Relaxed structures from a DFT study of Si on C's site near the interface of SiO2 on 4H-SiC(11-20)

They can include metastable forms and reference structures, such as a clean host or a free molecule. Learned potentials proposed many of the starting structures, and made any amorphous part.

A periodic cell (C79H4O57Si107, charge -1, net moment 1 μB), relaxed in r2SCAN:
247
Lattice="10.6618 0 0 0 10.0772 0 0.455 0.5969 26.1351" pbc="T T T"
C 8.106 2.124 0.509
Si 2.815 0.168 0.605
C 2.83 2.088 0.572
C 4.562 7.089 0.635
C 6.427 9.532 0.623
Si 8.128 0.225 0.71
Si 4.579 5.197 0.694
C 10.063 7.233 0.731
Si 6.354 7.636 0.653
C 1.097 9.524 0.741
Si 1.027 2.645 0.76
Si 6.336 2.739 0.755
C 0.944 4.542 0.761
C 6.347 4.611 0.797
Si 9.931 5.364 0.767
Si 1.188 7.68 0.872
Si 9.031 2.743 2.124
Si 0.14 0.185 2.21
Si 5.462 0.162 2.159
C 5.472 2.051 2.242
Si 3.708 2.681 2.17
C 3.698 4.565 2.217
C 9.039 4.634 2.249
C 7.285 7.121 2.205
Si 3.734 7.725 2.23
Si 9.061 7.784 2.223
C 3.689 9.629 2.173
C 9.029 9.671 2.216
C 0.13 2.069 2.251
Si 1.925 5.175 2.271
Si 7.261 5.237 2.292
C 1.998 7.045 2.352
Si 2.817 0.182 3.727
Si 8.145 0.209 3.747
C 2.809 2.074 3.72
C 8.148 2.103 3.704
C 4.629 7.113 3.749
C 1.045 9.623 3.743
C 6.375 9.63 3.711
Si 1.027 2.695 3.782
Si 6.366 2.697 3.769
C 1.033 4.576 3.799
C 6.365 4.587 3.795
Si 4.594 5.214 3.764
Si 9.926 5.227 3.79
C 9.933 7.128 3.764
Si 1.053 7.733 3.807
Si 6.397 7.746 3.751
Si 0.154 0.183 5.293
Si 5.485 0.182 5.271
C 0.147 2.074 5.309
C 5.483 2.076 5.298
Si 3.704 2.7 5.276
Si 9.036 2.709 5.28
C 3.707 4.59 5.297
C 9.038 4.595 5.312
Si 1.932 5.219 5.324
Si 7.262 5.223 5.323
C 1.942 7.114 5.325
C 7.274 7.119 5.29
Si 3.719 7.74 5.285
Si 9.044 7.749 5.301
C 3.709 9.629 5.26
C 9.035 9.64 5.279
Si 2.825 0.185 6.807
Si 8.152 0.189 6.825
C 2.82 2.081 6.81
C 8.149 2.083 6.819
Si 6.372 2.704 6.844
Si 4.601 5.225 6.841
Si 9.932 5.226 6.849
C 4.607 7.117 6.807
C 9.935 7.122 6.83
Si 6.38 7.744 6.829
C 1.046 9.633 6.825
C 6.378 9.633 6.807
Si 1.041 2.703 6.851
C 1.045 4.592 6.854
C 6.376 4.593 6.85
Si 1.051 7.744 6.854
Si 3.722 7.743 8.346
C 3.718 9.633 8.325
C 0.152 2.083 8.387
C 5.489 2.083 8.379
Si 3.71 2.712 8.358
Si 9.04 2.707 8.374
C 3.719 4.598 8.375
C 9.043 4.594 8.375
Si 1.941 5.225 8.395
Si 7.267 5.227 8.39
C 1.945 7.121 8.377
C 7.266 7.121 8.362
Si 9.039 7.746 8.366
C 9.043 9.635 8.352
Si 0.156 10.267 8.374
Si 5.493 10.262 8.36
C 2.813 2.09 9.866
C 8.159 2.082 9.913
Si 1.047 2.711 9.939
Si 6.379 2.706 9.934
C 1.053 4.595 9.927
C 6.388 4.598 9.929
Si 4.607 5.222 9.936
Si 9.942 5.228 9.912
C 4.613 7.115 9.865
C 9.938 7.119 9.877
Si 1.036 7.747 9.909
Si 6.391 7.744 9.917
C 1.052 9.64 9.897
C 6.391 9.632 9.889
Si 2.82 10.289 9.853
Si 8.169 10.262 9.905
Si 3.633 7.821 11.311
C 3.701 9.687 11.342
Si 3.702 2.674 11.424
C 3.717 4.547 11.45
C 9.068 4.596 11.446
C 1.897 7.119 11.43
C 7.336 7.121 11.427
Si 9.104 7.747 11.435
C 9.087 9.635 11.418
Si 5.497 10.265 11.432
C 5.491 2.082 11.468
C 10.827 2.09 11.504
Si 9.058 2.711 11.455
Si 1.96 5.226 11.472
Si 7.282 5.227 11.474
Si 10.855 10.262 11.468
C 2.787 2.018 12.904
C 6.464 9.706 12.935
C 8.165 2.072 12.985
Si 6.393 2.689 13.034
C 1.121 4.623 13.044
C 6.42 4.564 13.025
Si 9.99 5.235 12.969
C 9.994 7.114 12.976
Si 6.563 7.837 12.983
C 1.072 9.613 13.008
Si 2.853 10.209 12.956
Si 8.202 10.264 12.956
Si 1.081 2.723 13.068
Si 4.584 5.035 13.072
Si 1.121 7.74 13.059
Si 4.471 7.259 13.251
C 3.884 9.569 14.298
Si 9.038 2.73 14.447
C 9.08 9.56 14.441
Si 3.6 2.489 14.471
C 9.074 4.609 14.487
Si 7.314 5.305 14.507
C 7.37 7.165 14.541
Si 9.1 7.704 14.506
Si 5.543 10.222 14.506
Si 10.797 10.197 14.538
C 5.42 2.033 14.551
C 10.783 2.022 14.61
C 3.716 4.377 14.644
Si 2.034 5.3 14.621
C 1.97 7.184 14.689
Si 3.581 8.122 15.305
H 8.573 9.939 15.335
H 2.919 1.908 15.645
O 0.992 4.944 15.83
O 9.823 6.918 15.817
O 6.321 9.498 15.78
O 5.546 2.658 15.883
O 6.429 5.011 15.855
Si 10.065 5.283 15.92
O 0.593 9.463 15.93
O 8.494 2.326 15.964
O 0.381 2.388 16.036
Si 5.008 4.231 15.997
O 4.885 7.342 16.023
Si 6.424 7.862 16.001
Si 1.362 8.061 16.271
O 2.843 8.593 16.701
Si 9.717 2.781 16.956
O 9.624 4.405 17.229
O 4.347 4.55 17.432
O 7.16 7.537 17.426
O 0.934 7.261 17.638
O 9.696 2.053 18.373
Si 7.108 8.125 18.935
Si 4.449 4.274 19.004
O 5.639 8.809 19.049
Si 1.411 7.687 19.123
O 8.424 9.071 19.105
O 3.988 2.775 19.327
O 3.004 7.945 19.282
O 5.994 4.426 19.448
O 0.483 8.972 19.481
O 3.635 10.368 19.56
O 3.524 5.292 19.833
Si 4.201 8.895 19.782
Si 9.279 2.172 19.925
O 7.721 2.537 20.072
Si 9.692 9.306 20.099
Si 3.262 1.674 20.227
O 1.165 6.461 20.166
O 7.239 7.095 20.176
O 1.672 1.948 20.262
O 9.601 0.753 20.595
Si 6.812 3.727 20.652
O 10.156 3.244 20.755
Si 2.365 5.655 20.9
Si 0.961 2.917 21.341
O 7.712 4.854 21.359
O 9.609 8.433 21.44
O 4.459 8.585 21.357
O 1.756 4.304 21.519
Si 7.173 6.348 21.605
O 3.7 1.692 21.785
O 5.779 3.205 21.756
O 5.645 6.361 22.148
O 3.02 6.503 22.118
Si 4.379 7.341 22.381
Si 4.962 2.164 22.654
O 0.973 2.215 22.817
O 8.087 6.959 22.795
Si 8.933 8.33 22.881
O 5.872 0.893 22.997
O 7.93 9.539 23.206
Si 7.159 0.667 23.942
O 8.055 2.023 23.917
O 4.429 7.913 23.891
O 4.504 2.874 24.019
O 10.038 3.757 24.041
O 10.12 8.268 23.985
Si 0.848 3.099 24.166
O 2.209 3.996 24.336
O 7.597 4.562 24.427
Si 8.637 3.297 24.734
Si 3.633 3.662 25.109
Si 3.974 8.362 25.361
Si 10.31 8.989 25.409
O 6.461 10.507 25.408
O 4.323 5.092 25.508
Si 7.781 5.803 25.488
O 7.465 7.43 25.458
O 0.981 9.959 25.512
O 3.875 10.001 25.46
O 9.161 10.129 25.524
O 0.75 2.446 25.648
H 6.016 2.908 25.724
O 9.392 5.662 25.66
O 2.486 7.751 25.686
H 1.924 5.533 26.023

A periodic cell (C79H4O57Si107), relaxed in r2SCAN:
247
Lattice="10.6618 0 0 0 10.0772 0 0.455 0.5969 26.1351" pbc="T T T"
C 8.107 2.131 0.51
Si 2.815 0.176 0.604
C 2.829 2.096 0.577
C 4.563 7.096 0.637
C 6.427 9.539 0.621
Si 8.128 0.233 0.707
Si 4.579 5.204 0.693
C 10.062 7.241 0.73
Si 6.355 7.643 0.651
C 1.097 9.533 0.741
Si 1.027 2.655 0.764
Si 6.337 2.747 0.754
C 0.945 4.551 0.762
C 6.347 4.619 0.797
Si 9.932 5.373 0.765
Si 1.187 7.689 0.872
Si 9.032 2.752 2.122
Si 0.14 0.195 2.208
Si 5.462 0.172 2.155
C 5.473 2.061 2.244
Si 3.709 2.691 2.17
C 3.698 4.574 2.22
C 9.04 4.643 2.25
C 7.286 7.13 2.206
Si 3.734 7.734 2.228
Si 9.061 7.793 2.22
C 3.689 9.638 2.173
C 9.03 9.68 2.215
C 0.13 2.079 2.256
Si 1.926 5.185 2.27
Si 7.262 5.246 2.289
C 1.998 7.055 2.353
Si 2.818 0.192 3.723
Si 8.146 0.22 3.743
C 2.81 2.085 3.724
C 8.149 2.113 3.706
C 4.63 7.123 3.749
Si 6.397 7.756 3.747
C 1.045 9.633 3.744
C 6.376 9.64 3.71
Si 1.028 2.706 3.782
Si 6.367 2.707 3.767
C 1.034 4.587 3.803
C 6.366 4.597 3.797
Si 4.595 5.224 3.762
Si 9.927 5.237 3.788
C 9.933 7.138 3.765
Si 1.053 7.744 3.804
Si 0.155 0.195 5.289
Si 5.486 0.193 5.264
C 0.148 2.086 5.314
C 5.484 2.087 5.301
Si 3.705 2.711 5.274
Si 9.037 2.72 5.277
C 3.708 4.601 5.301
C 9.039 4.606 5.315
Si 1.933 5.23 5.323
Si 7.262 5.234 5.319
C 1.942 7.125 5.327
C 7.275 7.13 5.29
Si 3.719 7.751 5.278
Si 9.045 7.76 5.296
C 3.711 9.64 5.258
C 9.036 9.651 5.279
Si 2.826 0.198 6.797
Si 8.154 0.201 6.818
C 2.821 2.093 6.815
C 8.15 2.095 6.823
Si 1.042 2.715 6.849
Si 6.373 2.715 6.839
Si 4.602 5.236 6.839
Si 9.932 5.237 6.847
C 4.609 7.129 6.804
C 9.936 7.133 6.831
Si 1.051 7.756 6.849
Si 6.382 7.755 6.821
C 1.047 9.645 6.826
C 6.38 9.643 6.805
C 1.046 4.603 6.859
C 6.376 4.604 6.853
Si 5.496 0.198 8.347
Si 3.722 7.756 8.329
C 3.719 9.648 8.321
Si 0.157 0.202 8.367
C 0.154 2.096 8.393
C 5.489 2.095 8.381
Si 3.711 2.728 8.355
Si 9.041 2.718 8.371
C 3.718 4.61 8.384
C 9.044 4.605 8.381
Si 1.939 5.236 8.395
Si 7.268 5.237 8.386
C 1.945 7.133 8.381
C 7.269 7.131 8.361
Si 9.041 7.758 8.359
C 9.046 9.646 8.351
Si 2.819 0.238 9.833
C 2.815 2.12 9.878
C 8.159 2.093 9.918
Si 1.043 2.726 9.939
Si 6.381 2.717 9.927
C 1.05 4.609 9.938
C 6.387 4.607 9.934
Si 4.608 5.23 9.937
Si 9.938 5.239 9.912
C 4.62 7.121 9.85
C 9.938 7.131 9.88
Si 1.034 7.76 9.903
Si 6.397 7.755 9.904
C 6.397 9.642 9.882
C 1.057 9.654 9.898
Si 8.176 10.274 9.896
Si 3.623 7.837 11.246
C 3.705 9.7 11.313
Si 3.705 2.692 11.437
C 1.896 7.13 11.435
C 7.34 7.123 11.424
Si 9.112 7.756 11.432
C 9.094 9.646 11.418
Si 5.506 10.279 11.408
C 5.488 2.094 11.468
C 10.824 2.096 11.514
Si 9.053 2.723 11.456
C 3.722 4.593 11.492
C 9.062 4.606 11.456
Si 1.952 5.237 11.479
Si 7.275 5.23 11.476
Si 10.859 10.271 11.463
C 2.791 1.985 12.918
C 6.49 9.716 12.909
Si 2.856 10.162 12.918
Si 8.213 10.29 12.942
C 8.15 2.1 12.992
Si 6.367 2.695 13.036
C 6.381 4.6 13.043
Si 9.984 5.236 12.977
C 9.996 7.118 12.987
Si 6.606 7.85 12.97
C 1.074 9.609 13.022
Si 1.075 2.714 13.076
C 1.121 4.622 13.059
Si 4.545 5.103 13.14
Si 1.122 7.737 13.066
Si 4.466 7.446 13.222
C 3.986 9.24 14.126
C 9.062 9.569 14.433
C 5.384 1.98 14.548
Si 3.587 2.488 14.473
Si 9.029 2.741 14.457
C 9.066 4.621 14.498
Si 7.306 5.3 14.521
Si 9.097 7.713 14.51
Si 5.564 10.159 14.466
Si 10.776 10.203 14.539
C 10.773 2.026 14.62
Si 2.018 5.283 14.646
C 7.365 7.16 14.554
C 3.703 4.372 14.674
C 2 7.169 14.716
H 8.561 9.955 15.329
Si 3.519 8.12 15.433
H 2.918 1.856 15.634
O 0.977 4.939 15.85
O 9.857 6.94 15.818
O 6.276 9.467 15.787
O 5.519 2.61 15.88
O 6.42 4.983 15.864
Si 10.054 5.286 15.937
O 0.541 9.449 15.932
O 8.481 2.334 15.969
O 0.366 2.389 16.045
Si 5.005 4.193 16.027
O 4.848 7.296 15.968
Si 6.406 7.832 16.011
Si 1.293 8.053 16.296
O 2.77 8.692 16.732
Si 9.701 2.783 16.972
O 9.603 4.411 17.238
O 4.343 4.521 17.45
O 7.113 7.501 17.435
O 0.949 7.224 17.653
O 9.68 2.053 18.382
Si 4.443 4.253 19.032
Si 7.089 8.103 18.952
O 5.624 8.797 19.044
Si 1.411 7.667 19.148
O 8.419 9.033 19.087
O 3.969 2.757 19.339
O 3.004 7.932 19.269
O 5.993 4.404 19.45
O 0.469 8.947 19.468
O 3.627 10.352 19.572
O 3.524 5.285 19.845
Si 4.195 8.882 19.799
Si 9.266 2.156 19.941
O 7.71 2.52 20.088
Si 9.679 9.28 20.096
Si 3.25 1.655 20.249
O 1.167 6.446 20.187
O 7.217 7.08 20.19
O 1.659 1.919 20.278
O 9.586 0.727 20.584
Si 6.805 3.715 20.667
O 10.149 3.221 20.771
Si 2.365 5.633 20.923
Si 0.953 2.892 21.359
O 7.71 4.843 21.365
O 9.599 8.408 21.434
O 4.454 8.56 21.364
O 1.756 4.278 21.523
Si 7.167 6.333 21.625
O 3.693 1.676 21.802
O 5.759 3.205 21.761
O 3.017 6.483 22.138
O 5.64 6.341 22.166
Si 4.376 7.323 22.4
Si 4.957 2.156 22.666
O 0.967 2.199 22.834
O 8.082 6.954 22.806
Si 8.932 8.325 22.885
O 5.877 0.891 22.995
O 7.935 9.541 23.2
Si 7.165 0.667 23.941
O 8.056 2.027 23.916
O 4.43 7.913 23.898
O 4.502 2.867 24.031
O 10.039 3.761 24.04
O 10.123 8.271 23.982
Si 0.846 3.097 24.175
O 2.208 3.994 24.337
O 7.596 4.568 24.427
Si 8.637 3.303 24.733
Si 3.632 3.666 25.113
Si 3.974 8.37 25.366
Si 10.311 8.996 25.406
O 6.463 10.509 25.406
O 4.323 5.096 25.509
Si 7.782 5.809 25.486
O 7.466 7.437 25.459
O 0.981 9.967 25.512
O 3.876 10.008 25.461
O 9.161 10.135 25.521
O 0.745 2.452 25.659
H 6.017 2.911 25.726
O 9.392 5.668 25.66
O 2.486 7.757 25.689
H 1.926 5.54 26.025

A periodic cell (C79H4O57Si107), relaxed in r2SCAN:
247
Lattice="10.6618 0 0 0 10.0772 0 0.455 0.5969 26.1351" pbc="T T T"
C 8.1 2.123 0.512
Si 2.819 0.175 0.606
C 2.841 2.095 0.553
C 4.566 7.096 0.641
Si 8.125 0.228 0.724
Si 1.032 2.645 0.749
C 0.945 4.541 0.75
Si 4.579 5.207 0.698
C 10.066 7.234 0.728
Si 6.357 7.638 0.659
C 1.103 9.527 0.742
C 6.425 9.535 0.652
Si 6.332 2.742 0.761
C 6.345 4.614 0.8
Si 9.932 5.364 0.759
Si 1.192 7.681 0.865
Si 9.034 2.739 2.118
Si 0.143 0.182 2.209
Si 5.465 0.157 2.178
C 5.475 2.046 2.248
C 0.136 2.066 2.242
Si 3.713 2.679 2.163
C 3.701 4.561 2.216
C 9.042 4.629 2.244
C 7.291 7.118 2.208
Si 3.736 7.724 2.229
Si 9.066 7.78 2.221
C 3.692 9.628 2.176
C 9.034 9.667 2.222
Si 1.928 5.17 2.26
Si 7.265 5.234 2.29
C 2.002 7.04 2.342
Si 2.82 0.174 3.726
C 2.813 2.066 3.715
C 8.154 2.093 3.703
C 4.635 7.104 3.744
C 1.049 9.614 3.741
C 6.38 9.62 3.724
Si 8.15 0.2 3.75
Si 1.032 2.686 3.772
Si 6.372 2.688 3.769
C 1.037 4.566 3.789
C 6.371 4.578 3.794
Si 4.599 5.204 3.757
Si 9.931 5.217 3.782
C 9.937 7.118 3.761
Si 1.057 7.724 3.793
Si 6.402 7.737 3.752
Si 0.159 0.169 5.286
Si 5.49 0.168 5.277
C 0.154 2.059 5.301
C 5.49 2.061 5.301
Si 3.711 2.685 5.268
Si 9.043 2.694 5.274
C 3.714 4.574 5.29
C 9.045 4.58 5.307
Si 1.94 5.203 5.307
Si 7.269 5.208 5.318
C 1.948 7.099 5.305
C 7.28 7.104 5.292
Si 3.725 7.725 5.272
Si 9.049 7.734 5.294
C 3.715 9.614 5.261
C 9.041 9.625 5.282
Si 2.832 0.165 6.805
Si 8.158 0.17 6.823
C 2.829 2.059 6.806
C 8.158 2.063 6.82
Si 1.05 2.682 6.835
Si 6.382 2.684 6.842
C 1.054 4.568 6.837
C 6.386 4.573 6.849
Si 4.612 5.203 6.825
Si 9.942 5.205 6.836
C 4.616 7.095 6.791
C 9.941 7.102 6.823
Si 1.057 7.724 6.822
Si 6.386 7.724 6.826
C 1.052 9.613 6.82
C 6.384 9.612 6.816
Si 3.722 2.682 8.349
C 1.949 7.092 8.333
Si 3.729 7.715 8.316
C 3.725 9.604 8.332
C 0.163 2.056 8.376
C 5.503 2.057 8.384
Si 9.053 2.681 8.367
C 3.731 4.568 8.361
C 9.057 4.568 8.369
Si 1.953 5.197 8.364
Si 7.283 5.201 8.382
C 7.276 7.095 8.365
Si 9.042 7.723 8.353
C 9.05 9.611 8.355
Si 0.163 10.243 8.363
Si 5.502 10.236 8.364
C 4.639 7.077 9.825
Si 1.032 7.717 9.841
C 2.828 2.05 9.861
C 8.177 2.055 9.918
Si 1.062 2.672 9.915
Si 6.398 2.675 9.934
C 1.068 4.556 9.898
C 6.413 4.567 9.93
Si 4.631 5.181 9.907
Si 9.959 5.197 9.894
C 9.926 7.091 9.876
Si 6.403 7.715 9.916
C 1.056 9.607 9.893
C 6.401 9.603 9.904
Si 8.178 10.235 9.903
Si 2.829 10.253 9.86
Si 3.653 7.778 11.229
C 1.917 7.076 11.303
Si 3.727 2.622 11.411
C 3.75 4.491 11.42
C 9.098 4.569 11.444
Si 1.993 5.18 11.414
Si 9.097 7.721 11.436
C 3.715 9.643 11.364
C 9.081 9.606 11.435
Si 5.507 10.229 11.446
C 5.521 2.045 11.48
C 10.845 2.043 11.489
Si 9.081 2.679 11.452
Si 7.308 5.191 11.474
C 7.298 7.092 11.485
Si 0.201 10.22 11.464
C 2.822 1.964 12.902
Si 10.043 5.208 12.94
Si 1.238 7.692 12.925
C 8.199 2.055 13.011
Si 1.118 2.671 13.021
C 6.489 4.523 13.036
C 1.156 4.558 12.994
Si 4.656 4.951 13.024
C 10.064 7.088 12.971
C 1.099 9.564 13.024
C 6.432 9.671 12.987
Si 2.884 10.154 13.003
Si 8.185 10.244 12.963
Si 6.422 2.643 13.052
Si 6.497 7.811 13.064
Si 4.31 7.141 13.221
C 2.573 6.99 14.091
Si 2.207 5.229 14.45
Si 9.129 7.742 14.43
C 3.818 9.527 14.446
C 9.101 9.568 14.44
Si 3.646 2.429 14.464
Si 9.093 2.731 14.46
C 9.159 4.646 14.509
Si 7.355 5.286 14.531
Si 10.821 10.196 14.534
C 5.462 1.981 14.577
C 10.835 2.02 14.586
C 3.809 4.289 14.594
C 7.411 7.147 14.61
Si 5.494 10.177 14.576
H 8.578 9.915 15.339
Si 3.404 8.05 15.369
H 2.952 1.907 15.656
O 1.194 5.164 15.752
O 10.178 7.067 15.802
O 6.327 9.473 15.827
O 5.591 2.622 15.904
O 6.45 4.994 15.865
Si 10.255 5.279 15.874
O 8.596 2.374 16.005
O 0.49 2.482 15.973
Si 5.035 4.187 15.998
O 4.802 7.375 16.021
Si 6.378 7.844 16.047
O 0.535 9.533 16.018
O 2.344 7.873 16.602
Si 0.76 8.053 16.614
Si 9.852 2.818 16.956
O 9.843 4.461 17.215
O 4.33 4.575 17.394
O 7.11 7.51 17.468
O 0.413 7.548 18.088
O 9.843 2.091 18.371
Si 4.321 4.441 18.993
Si 7.068 8.149 18.966
O 5.563 8.768 19.055
O 8.372 9.134 19.081
O 2.831 8.242 19.242
O 3.869 2.958 19.377
Si 1.246 7.981 19.43
O 5.828 4.66 19.525
O 3.789 0.456 19.611
O 7.708 2.847 19.712
O 3.326 5.5 19.701
Si 4.153 8.993 19.814
O 0.421 9.329 19.782
Si 9.217 2.326 19.851
O 7.261 7.163 20.222
Si 9.518 9.495 20.192
Si 3.239 1.792 20.268
O 1.632 1.966 20.268
O 1.121 6.748 20.466
O 9.249 0.931 20.637
Si 6.764 3.841 20.555
O 10.124 3.329 20.726
Si 2.312 5.755 20.95
Si 0.917 2.966 21.322
O 7.688 4.887 21.345
O 4.356 8.589 21.365
O 1.713 4.361 21.454
O 9.425 8.571 21.481
O 5.873 3.088 21.642
Si 7.19 6.382 21.634
O 3.648 1.83 21.829
O 3.077 6.439 22.196
O 5.665 6.415 22.16
Si 4.385 7.358 22.415
Si 4.976 2.218 22.644
O 0.933 2.259 22.787
O 8.117 6.931 22.839
O 5.793 0.903 23.047
Si 8.863 8.355 22.955
O 7.803 9.495 23.319
O 8.016 2.018 23.923
O 4.456 7.949 23.905
Si 7.085 0.685 23.989
O 4.582 3.023 23.974
O 10.017 3.752 24.046
O 10.11 8.308 23.983
Si 0.834 3.109 24.161
O 2.211 3.988 24.311
O 7.584 4.561 24.431
Si 8.617 3.289 24.737
Si 3.643 3.694 25.091
Si 3.979 8.374 25.375
Si 10.311 9.005 25.418
O 4.299 5.131 25.515
Si 7.779 5.803 25.489
O 7.466 7.431 25.465
O 0.987 9.966 25.513
O 3.872 10.01 25.461
O 9.163 10.142 25.537
O 6.424 10.559 25.469
O 0.752 2.446 25.638
H 6.004 2.928 25.733
O 9.39 5.666 25.655
O 2.491 7.755 25.678
H 1.925 5.536 26.014

A periodic cell (C79H4O57Si107, charge -2), relaxed in r2SCAN:
247
Lattice="10.6618 0 0 0 10.0772 0 0.455 0.5969 26.1351" pbc="T T T"
C 8.101 2.123 0.512
Si 2.811 0.166 0.609
C 2.825 2.087 0.573
C 4.557 7.088 0.634
C 6.422 9.531 0.625
Si 8.123 0.223 0.716
Si 4.574 5.195 0.698
C 10.059 7.231 0.734
Si 6.35 7.634 0.656
C 1.093 9.523 0.743
Si 1.021 2.643 0.761
Si 6.331 2.738 0.759
C 0.939 4.541 0.762
C 6.342 4.61 0.799
Si 9.926 5.362 0.772
Si 1.184 7.678 0.875
Si 9.026 2.74 2.13
Si 0.136 0.182 2.216
Si 5.457 0.16 2.164
C 5.467 2.049 2.244
Si 3.702 2.679 2.174
C 3.693 4.563 2.218
C 7.28 7.119 2.206
Si 3.729 7.723 2.233
Si 9.057 7.782 2.228
C 3.684 9.627 2.175
C 9.025 9.669 2.219
C 0.125 2.067 2.251
C 9.035 4.632 2.251
Si 1.92 5.173 2.276
Si 7.256 5.235 2.296
C 1.994 7.043 2.352
Si 2.813 0.179 3.734
C 2.804 2.071 3.721
C 8.143 2.1 3.705
C 4.625 7.111 3.749
C 1.04 9.62 3.745
C 6.37 9.628 3.713
Si 8.14 0.206 3.754
Si 1.022 2.692 3.787
Si 6.361 2.694 3.775
C 1.028 4.574 3.8
C 6.361 4.584 3.796
Si 4.589 5.211 3.769
Si 9.921 5.224 3.796
C 9.928 7.126 3.766
Si 1.049 7.731 3.812
Si 6.392 7.744 3.757
Si 0.149 0.18 5.301
Si 5.479 0.179 5.28
C 0.142 2.071 5.31
C 5.477 2.073 5.3
Si 3.698 2.697 5.283
Si 9.031 2.706 5.287
C 3.702 4.587 5.297
C 9.033 4.592 5.313
Si 1.928 5.215 5.33
Si 7.256 5.22 5.329
C 1.937 7.111 5.326
C 7.269 7.116 5.29
Si 3.715 7.737 5.293
Si 9.04 7.746 5.307
C 3.704 9.626 5.263
C 9.03 9.637 5.281
Si 2.82 0.181 6.819
Si 8.146 0.185 6.834
C 2.814 2.077 6.811
C 8.143 2.08 6.82
C 6.371 4.589 6.85
Si 4.596 5.221 6.848
C 4.603 7.114 6.809
C 9.93 7.119 6.83
Si 6.375 7.741 6.837
C 1.041 9.629 6.827
C 6.372 9.629 6.81
Si 1.036 2.699 6.858
Si 6.366 2.7 6.853
C 1.041 4.588 6.853
Si 9.927 5.222 6.856
Si 1.047 7.74 6.861
C 3.712 9.628 8.332
C 0.147 2.079 8.388
C 5.483 2.078 8.38
Si 3.704 2.706 8.369
Si 9.035 2.703 8.383
C 3.714 4.593 8.373
C 9.039 4.59 8.375
Si 1.938 5.221 8.401
Si 7.262 5.223 8.397
C 1.941 7.117 8.377
C 7.261 7.117 8.361
Si 3.718 7.739 8.36
Si 9.035 7.742 8.374
C 9.037 9.631 8.356
Si 0.152 10.262 8.385
Si 5.486 10.258 8.373
C 2.808 2.078 9.867
C 8.152 2.078 9.913
Si 1.045 2.706 9.947
Si 6.372 2.701 9.945
C 1.051 4.59 9.925
C 6.384 4.593 9.927
Si 4.603 5.221 9.942
Si 9.941 5.224 9.916
C 4.607 7.112 9.87
C 9.938 7.115 9.875
Si 1.035 7.743 9.919
Si 6.383 7.741 9.925
C 1.045 9.635 9.901
C 6.382 9.629 9.895
Si 2.817 10.276 9.878
Si 8.16 10.257 9.917
Si 3.693 2.669 11.433
C 3.712 4.534 11.435
C 9.065 4.59 11.441
C 1.894 7.115 11.431
C 7.337 7.12 11.418
Si 9.095 7.744 11.436
Si 3.64 7.81 11.35
C 9.077 9.632 11.423
C 3.692 9.678 11.368
C 5.485 2.076 11.472
C 10.822 2.087 11.502
Si 9.054 2.704 11.461
Si 1.96 5.224 11.476
Si 7.281 5.227 11.475
Si 5.483 10.257 11.455
Si 10.849 10.259 11.48
C 2.776 2.035 12.904
C 8.164 2.058 12.983
Si 6.395 2.688 13.041
C 1.114 4.624 13.039
C 6.434 4.552 13.015
Si 4.598 5.01 13.049
Si 9.987 5.235 12.966
C 9.983 7.112 12.967
Si 6.54 7.828 12.98
C 1.065 9.616 13.006
C 6.439 9.698 12.953
Si 2.854 10.23 13.016
Si 8.184 10.249 12.972
Si 1.08 2.728 13.071
Si 1.108 7.743 13.06
Si 4.478 7.189 13.273
Si 9.034 2.724 14.443
C 3.784 9.761 14.446
Si 3.587 2.461 14.497
C 9.072 4.603 14.481
Si 7.313 5.31 14.501
C 7.367 7.168 14.532
Si 9.095 7.7 14.504
C 9.086 9.555 14.45
Si 5.481 10.249 14.532
Si 10.806 10.192 14.543
C 10.778 2.019 14.61
C 5.426 2.06 14.553
C 3.717 4.381 14.623
Si 2.038 5.314 14.612
C 1.928 7.191 14.669
Si 3.621 8.118 15.209
H 8.572 9.927 15.344
H 2.865 2.049 15.708
O 0.993 4.941 15.823
O 6.433 5.016 15.85
O 9.793 6.904 15.819
O 6.331 9.521 15.77
O 5.546 2.679 15.893
Si 10.067 5.281 15.91
O 0.613 9.471 15.937
O 8.486 2.328 15.964
O 0.373 2.385 16.039
Si 5 4.251 15.974
Si 6.426 7.887 15.993
O 4.908 7.367 16.067
Si 1.397 8.063 16.245
O 2.88 8.518 16.678
Si 9.711 2.784 16.947
O 9.626 4.406 17.227
O 4.348 4.568 17.422
O 7.196 7.573 17.417
O 0.919 7.282 17.625
O 9.684 2.061 18.373
Si 7.123 8.144 18.921
Si 4.456 4.286 18.985
Si 1.414 7.696 19.097
O 5.653 8.823 19.059
O 8.43 9.1 19.124
O 3.995 2.788 19.323
O 3.007 7.949 19.286
O 6 4.427 19.444
O 0.497 8.983 19.494
O 3.636 10.378 19.546
O 3.541 5.3 19.835
Si 4.205 8.905 19.766
Si 9.283 2.182 19.924
O 7.724 2.537 20.096
O 1.169 6.466 20.146
Si 9.708 9.325 20.102
Si 3.267 1.684 20.212
O 7.256 7.106 20.162
O 1.677 1.963 20.256
O 9.624 0.772 20.605
O 10.161 3.262 20.75
Si 6.811 3.734 20.652
Si 2.37 5.67 20.882
Si 0.966 2.935 21.331
O 7.707 4.864 21.36
O 9.62 8.453 21.448
O 4.453 8.609 21.352
O 1.763 4.32 21.515
Si 7.174 6.363 21.588
O 3.704 1.694 21.774
O 5.779 3.218 21.764
O 5.646 6.385 22.134
O 3.019 6.519 22.108
Si 4.376 7.361 22.368
Si 4.959 2.17 22.648
O 0.976 2.232 22.809
O 8.087 6.967 22.786
Si 8.933 8.336 22.879
O 5.87 0.9 22.999
O 7.926 9.542 23.213
Si 7.154 0.67 23.944
O 8.054 2.025 23.921
O 4.422 7.92 23.886
O 4.494 2.872 24.017
O 10.034 3.759 24.043
O 10.113 8.267 23.991
Si 0.846 3.105 24.162
O 2.206 4.004 24.339
O 7.594 4.563 24.429
Si 8.635 3.298 24.739
Si 3.629 3.661 25.11
Si 3.97 8.361 25.359
Si 10.305 8.988 25.414
O 6.457 10.509 25.41
O 4.322 5.09 25.509
Si 7.776 5.802 25.491
O 7.46 7.428 25.459
O 0.976 9.958 25.513
O 3.869 10 25.462
O 9.158 10.129 25.528
O 0.75 2.446 25.643
H 6.013 2.91 25.725
O 9.387 5.662 25.663
O 2.481 7.75 25.686
H 1.919 5.532 26.026
